First-principles data

Formula  Symmetry  Case  Theory  Remark  Initial-state C 1s core-level binding-energy shift relative to the perfect crystal (single atom 2.2 Å from the defect center, lower value of the 2 inequivalent sites at that distance) [eV]  Initial-state ΔE$_B$(C 1s) w.r.t. perfect crystal (avg. of 2 atoms at r = 2.2 Å from defect center, higher-valued of 2 site types at this r) [eV]  Initial-state chemical shift of the C 1s binding energy with respect to the defect-free host, averaged over 4 atoms located 3.4 Å from the center of the defect [eV]  Initial-state chemical shift of the C 1s binding energy with respect to the defect-free host, averaged over 3 atoms located 4.1 Å from the center of the defect [eV]
4H-SiC  P63mc  Cl on C's site next to P on Si's site, 4H polytype, charge 0, on the C site with 4 Si at 1.88 to 1.90 Å and the Si site with 4 C at 1.89 to 1.90 Å  r²SCAN  such values missed their lab check  0.69  0.77  0.41  -0.04